hydroxylated α-cristobalite SiO$_{2}$(101) (single silanols, 4.9 OH/nm²), band of the O-H stretch of hydrogen-bonded OH bonded to Si (one mode per cell) at the reacting site after the step O-H* + Hf(OEt)4 → O-Hf(OEt)3* + EtOH, 1.6 nm² cell; rev-vdW-DF2 (remark: such values missed their lab check in r2SCAN+rVV10; the product may have lower forms); harmonic wavenumber 2936 cm-1